VO2(M1) [P21/c], neutral vanadium vacancy, in the vanadium-rich limit; r²SCAN+U; formation enthalpy 6.03 eV
ZnPd5Se [P4/mmm], neutral Pd vacancy, 4i site at (0, 0.5, 0.27), Pd-rich conditions; r²SCAN; formation enthalpy 0.85 eV
Heusler GaVNi2, neutral Ga vacancy, in the gallium-rich limit; r²SCAN; formation enthalpy 2.08 eV
Pd3CaBa2O6 [Fmmm], neutral O vacancy, crystallographic site 32p (0.19, 0.12, 0.4), O-rich environment; r²SCAN; formation enthalpy 3.11 eV